Sr12PbBi5PtSc5O36 [P1], (110) face
functional: DFT-r2SCAN
remark: may be polar
surface energy γ: 1.19 J m⁻²

Sc5AgPb3 [P63/mcm], (10-11) face
functional: DFT-r2SCAN
surface energy γ: 1.06 J m⁻²

sulvanite-type Cu3TaSe4, (311) face
functional: DFT-r2SCAN
remark: may be polar
surface energy γ: 0.63 J m⁻²

Cs2PdTe2 [Pmmn], (100) surface
functional: r²SCAN+rVV10
surface energy γ: 0.44 J m⁻²

Ca4P2O [I-42d], (101) surface
functional: r²SCAN+rVV10
remark: may be polar
surface energy γ: 0.79 J m⁻²

TiTa6CrP8 [Cmm2], (110) face, spin-restricted
functional: DFT-PBEsol
surface energy γ: 2.54 J m⁻²

BPO4NH3 [P3], (11-20) face
functional: r²SCAN+D4
surface energy γ: 0.78 J m⁻²

Pa3Pt [Pnma], (101) surface
functional: DFT-r2SCAN
surface energy γ: 1.56 J m⁻²

ScZrCu2As3 [R3m], (01-18) face
functional: DFT-r2SCAN
surface energy γ: 0.72 J m⁻²

ThMn2Pt3Sb3 [Imm2], (031) face
functional: DFT-r2SCAN
surface energy γ: 1.03 J m⁻²

WPd3 [P63/mmc], (0001) face
functional: DFT-r2SCAN
surface energy γ: 1.89 J m⁻²

KNaNb2O6 [P4mm], (210) face
functional: DFT-r2SCAN
surface energy γ: 1.04 J m⁻²

Ni5Pd3 [R-3m], (01-12) face
functional: DFT-r2SCAN
surface energy γ: 1.59 J m⁻²

Th3P4-type Hf3N4, (100) face
functional: DFT-PBEsol
remark: may be polar
surface energy γ: 2.22 J m⁻²

LaV3O9 [C2221], (130) face
functional: DFT-r2SCAN
surface energy γ: 0.52 J m⁻²

Cs4(NH2)2S [P4/mbm], (111) surface
functional: r²SCAN+rVV10
remark: perhaps lowered by a distortion
surface energy γ: 0.10 J m⁻²

CaMgZnAs2 [P3m1], (11-20) face
functional: DFT-r2SCAN
surface energy γ: 0.82 J m⁻²

Ca2ZrO4 [Pbam], (101) face
functional: DFT-r2SCAN
surface energy γ: 1.21 J m⁻²

Lu2FeIr5B2 [P4/mbm], (001) face
functional: DFT-r2SCAN
surface energy γ: 2.59 J m⁻²

La3Pd3Bi4 [I-43d], (321) face
functional: r²SCAN+rVV10
surface energy γ: 1.05 J m⁻²

Zn3WN4 [Pmn21], (010) face
functional: DFT-r2SCAN
surface energy γ: 0.98 J m⁻²

Ba2MnPt2 [P-3m1], (0001) face
functional: r²SCAN+rVV10
surface energy γ: 0.31 J m⁻²

CoPt3Al4 [Im-3m], (211) face
functional: DFT-r2SCAN
surface energy γ: 1.56 J m⁻²

Ba3Cu2ScInO5Te2 [Cmce], (150) surface
functional: DFT-r2SCAN
surface energy γ: 0.74 J m⁻²

CuIrTe4 [P2/m], (10-2) face
functional: r²SCAN+rVV10
surface energy γ: 0.45 J m⁻²

Bi16O7SF32 [P1], (1-11) surface
functional: r²SCAN+rVV10
surface energy γ: 0.46 J m⁻²

ZrTiSi [I4/mmm], (001) face
functional: DFT-r2SCAN
surface energy γ: 1.83 J m⁻²

Y2ZnTe4 [Pnma], (201) face
functional: DFT-r2SCAN
surface energy γ: 0.47 J m⁻²

CaBiZnVO6 [Ama2], (010) face
functional: DFT-r2SCAN
remark: perhaps lowered by a distortion
surface energy γ: 0.66 J m⁻²

La2Cu2Te [R-3m], (01-18) surface
functional: DFT-r2SCAN
surface energy γ: 0.79 J m⁻²

Cu3VSe4 [P-43m], (311) surface
functional: DFT-r2SCAN
remark: may be polar
surface energy γ: 0.61 J m⁻²

Sc2FeRu2Al [Cmcm], (101) surface
functional: DFT-r2SCAN
surface energy γ: 2.04 J m⁻²